When Li6O(PO4)Cl (F-43m) is calculated with r2SCAN+rVV10, the asymmetry η of the gradient at Li is 0.82 and the quadrupole coupling of ⁷Li is 0.290 MHz.